Computed values

transition-state theory on optB88-vdW//r2SCAN+rVV10 predicts that (cyclopentadienyl)tris(dimethylamido)hafnium adsorbed on a full inhibitor layer of butanal (bound by butanal → C4H7O* + ½ H2; 3.8 per nm²) on pristine Ru(0001) (1.57 nm² surface unit cell, gas-phase pressure of 10 Pa) (remark: not checked against measurements; with estimated vibrations) has a log10 of the fractional coverage of physisorbed or chemisorbed intact molecules in equilibrium with the gas at 250 °C, not counting reactions of -6.9.

transition-state theory on ωB97M-V//r2SCAN+rVV10 predicts that methoxo(methyl)bis(methylcyclopentadienyl)hafnium adsorbed on a full inhibitor layer of butylphosphonic acid (bound by BuPO3H2 + OH* → PC4H10O3* + H2O; 3.4 per nm²), less one molecule per cell, on amorphous SiO2 surface with an OH density of 4.1 nm⁻² (1.45 nm² surface unit cell, gas-phase pressure of 10 Pa) (remark: not checked against measurements; a better pose may have been missed; one patch of a glass that a learned potential made; the slab has a lower form; with estimated vibrations) has a log10 of the fractional coverage of physisorbed or chemisorbed intact molecules in equilibrium with the gas at 250 °C, not counting reactions of -6.1.

transition-state theory on rev-vdW-DF2//r2SCAN+rVV10 gives dichlorobis(cyclopentadienyl)hafnium adsorbed on amorphous Si3N4 with 4.3 NH2 and 4.3 NH per nm² (1.16 nm² cell, gas at 10 Pa) (remark: not checked against measurements; one patch of a glass that a learned potential made; the reference surface relaxed to a lower form; the slab has a lower form) a log10 of the fractional coverage of physisorbed or chemisorbed intact molecules in equilibrium with the gas at 250 °C, not counting reactions of -6.6.

transition-state theory on r2SCAN+rVV10 gives bis(ethylbenzene)molybdenum adsorbed on a full inhibitor layer of acetylacetone (enol) (bound by Hacac + OH* → C5H7O2* + H2O; 3.6 per nm²) on amorphous Al2O3 surface with an OH density of 7.2 nm⁻² (1.11 nm² surface unit cell, gas-phase pressure of 10 Pa) (remark: not checked against measurements; crowded by its periodic images; one patch of a glass that a learned potential made; the slab has a lower form; with estimated vibrations) a log10 of the fractional coverage of physisorbed or chemisorbed intact molecules in equilibrium with the gas at 250 °C, not counting reactions of -7.5.

transition-state theory on optB88-vdW//r2SCAN+rVV10 gives TaCl5 adsorbed on a full inhibitor layer of aniline (bound by aniline → C6H6N* + ½ H2; 5.4 per nm²), less one molecule per cell, on bare Cu(111) (1.48 nm² cell, gas at 10 Pa) (remark: not checked against measurements; with estimated vibrations) a log10 of the fractional coverage of physisorbed or chemisorbed intact molecules in equilibrium with the gas at 400 °C, not counting reactions of -9.1.

transition-state theory on optB88-vdW//r2SCAN+rVV10 gives MoCl5 adsorbed on a full inhibitor layer of hexafluoroacetylacetone (enol) (bound by Hhfac → C5HO2F6* + ½ H2; 2.0 per nm²), less one molecule per cell, on pristine W(110) (1.48 nm² surface unit cell, gas-phase pressure of 10 Pa) (remark: not checked against measurements; with estimated vibrations) a log10 of the fractional coverage of physisorbed or chemisorbed intact molecules in equilibrium with the gas at 400 °C, not counting reactions of 0.0.

transition-state theory on rev-vdW-DF2//r2SCAN+rVV10 gives MoCl5 adsorbed on a full inhibitor layer of tris(dimethylamino)(methyl)silane (bound by SiMe(NMe2)3 → SiC5H15N2* + C2H6N*; 1.3 per nm²), less one molecule per cell, on pristine Mo(110) (1.54 nm² surface unit cell, gas-phase pressure of 10 Pa) (remark: not checked against measurements; its electronic state is in doubt; with estimated vibrations) a log10 of the fractional coverage of physisorbed or chemisorbed intact molecules in equilibrium with the gas at 400 °C, not counting reactions of 0.0.

transition-state theory on optB88-vdW//r2SCAN+rVV10 predicts that tetrakis(dimethylamido)hafnium adsorbed on a full inhibitor layer of ethanethiol (bound by EtSH + OH* → C2H5S* + H2O; 3.3 per nm²) on amorphous HfO2 surface with an OH density of 6.7 nm⁻² (1.19 nm² surface unit cell, gas-phase pressure of 10 Pa) (remark: not checked against measurements; one patch of a glass that a learned potential made; with estimated vibrations) has a log10 of the fractional coverage of physisorbed or chemisorbed intact molecules in equilibrium with the gas at 250 °C, not counting reactions of -12.8.